{"compound": "oxygen vacancy with 2 incorporated hydrogen atoms near the interface of amorphous HfO2 on amorphous Al2O3", "system": "0.1 Å into the amorphous Al2O3 from interface 1", "method": "HISS", "remark": "one site in one model; a nearby site is lower; a lower state of another sort isn't counted; not checked against measurements", "total detachment energy of 2 H to free atoms at unchanged charge state +1 [eV]": 4.41}
{"compound": "O vacancy with added 2 H near the interface of amorphous HfO2 on amorphous SiO2 (model 2)", "system": "1.0 Å into the amorphous HfO2 from interface 1", "method": "HISS", "remark": "one site in one model; not checked against measurements", "total detachment energy of 2 H to free atoms at unchanged charge state +1 [eV]": 4.05, "total detachment energy of 2 H to free atoms at unchanged charge state 0 [eV]": 6.20, "E_b relative to 2 free H atoms (positive if bound), E_F at the CBM of a-HfO2 [eV]": 6.20}
{"compound": "Ga vacancy with 2 added H near the amorphous Al2O3/amorphous InGaZnO4 interface", "system": "2.2 Å into the amorphous InGaZnO4 from interface 1", "method": "HISS", "remark": "one site in one model; includes a wider rearrangement of the stack; not checked against measurements", "total detachment energy of 2 H to free atoms at unchanged charge state +3 [eV]": 8.67, "total detachment energy of 2 H to free atoms at unchanged charge state +2 [eV]": 8.57, "total detachment energy of 2 H to free atoms at unchanged charge state +1 [eV]": 8.77, "total detachment energy of 2 H to free atoms at unchanged charge state 0 [eV]": 8.00, "passivation energy gain relative to 2 free H atoms (positive = bound), for a midgap Fermi level in a-InGaZnO4 [eV]": 8.77}
{"compound": "C vacancy with added 2 H near the interface of nitrided SiO2 on the polar faces of 4H-SiC", "system": "3.8 Å into the 4H-SiC from interface 1, the Si face, (0001), of 4H-SiC against nitrided SiO2", "method": "HISS", "remark": "one site in one model; not checked against measurements", "binding energy (positive if bound) relative to 2 free H atoms (Fermi level at mid-gap of 4H-SiC) [eV]": 4.92, "binding energy (positive if bound) relative to 2 free H atoms (Fermi level at the CBM of 4H-SiC) [eV]": 4.03}
{"compound": "missing nitrogen atom with 2 added hydrogen atoms near the Al0.25Ga0.75N(0001)/Al2O3 interface", "system": "1.5 Å into the Al0.25Ga0.75N from interface 1, the Ga face, (0001), of Al0.25Ga0.75N against Al2O3", "method": "HISS", "remark": "one site in one model; the defect moves or rebonds away from this site; not checked against measurements", "total detachment energy of 2 H to free atoms at unchanged charge state +1 [eV]": 3.61}